Simulation summary

[r²SCAN] Ag4Ge2S4TeSe (space group Cm): energy of mixing ΔE_mix (reference states: Ag2GeS2Se and Ag2GeS2Te, both in space group Cmc21) = 3.230 meV atom⁻¹